Computed values

Crystal & Symmetry & System & Method & Ionization potential (IP) [eV] \\
\hline
cubic Ni$_{7}$O$_{8}$(211) & Fm$\bar{3}$m, No. 225 & - & r2SCAN meta-GGA & 5.1 \\
rhombohedral MgIn$_{2}$S$_{4}$(0001) & R$\bar{3}$m, No. 166 & - & r2SCAN+rVV10 & 7.3 \\
NaGa3N3H & P3m1 & (11-20) surface & r2SCAN meta-GGA & 4.2 \\
orthorhombic CaO$_{2}$(110) & Immm, No. 71 & - & r2SCAN meta-GGA & 4.7 \\
monoclinic HfTeO$_{5}$(11$\bar{2}$) & C2/c, No. 15 & - & r2SCAN meta-GGA & 7.2 \\
tetragonal KAg$_{2}$SbS$_{4}$(001) & I$\bar{4}$2m, No. 121 & - & r2SCAN meta-GGA & 5.5 \\
orthorhombic KIn$_{3}$Cl$_{6}$(100) & Pmc2$_{1}$, No. 26 & - & r2SCAN+rVV10 & 5.1 \\
chalcopyrite BeSiN$_{2}$(110) & I$\bar{4}$2d, No. 122 & - & r2SCAN+rVV10 & 6.4 \\
P4S6 & P21/c & (010) surface & r2SCAN+rVV10 & 6.0 \\
monoclinic BaPbZrPoO$_{6}$(101) & C2/c, No. 15 & - & r2SCAN meta-GGA & 5.0 \\
CeBiNTe2 & P4/nmm & (001) surface & r2SCAN meta-GGA & 5.0 \\
trigonal LiScP$_{2}$S$_{6}$(0001) & P$\bar{3}$1c, No. 163 & - & r2SCAN+rVV10 & 7.0 \\